Computed values

MgSnSe2 [C2/m] by r2SCAN meta-GGA => ρ 5.174 g/cc, mean NN distance 2.822 Å, unit cell dimension a 13.48 Å, unit-cell parameter b 4.066 Å, unit-cell edge length c 7.171 Å, conventional-cell β 100.5 deg
Ba3SrPb2O8 [Amm2] by DFT (PBEsol) => enthalpy of formation -2.10 eV atom⁻¹
monoclinic Cu3 Sb1 Te4 [C2/m] by r2SCAN meta-GGA => ρ 7.120 g/cc, mean NN distance 2.696 Å, unit cell dimension a 11.16 Å, unit-cell parameter b 8.133 Å, unit-cell edge length c 4.232 Å, conventional-cell β 91.73 deg
hexagonal Fe1 Ni1 Si1 [P6₃/mmc] by PET-OMat-S (machine-learned potential) => enthalpy of formation -0.38 eV atom⁻¹